First-principles data

When the (C_O + Li_i) complex in monoclinic hafnium oxide is calculated with hybrid DFT (HSE06) (remark: the host may rearrange around C_O–Li_i(+7); C_O–Li_i(+7) may not be converged), the net spin magnetic moment ms at defect charge +7 is 0 μ_B. When the (As_Si + Zr_Si) complex in low quartz (silica) is calculated with hybrid DFT (HSE06) (remark: the host may rearrange around As_Si–Zr_Si(-1)), the net spin magnetic moment ms at defect charge -1 is 0 μ_B. We ran hybrid DFT (HSE06) on the (Hf_Ga + Li_Ga) complex in β-gallium oxide and found that its net spin magnetic moment ms at defect charge +1 is 2 μ_B, its net spin magnetic moment ms at defect charge 0 is 1 μ_B and its net spin magnetic moment ms at defect charge -1 is 0 μ_B. We ran hybrid DFT (HSE06) on the (Mg_Zr + Sr_Zr) complex in m-zirconia (remark: the host may rearrange around Mg_Zr–Sr_Zr(0)) and found that its net spin magnetic moment ms at defect charge 0 is 0 μ_B.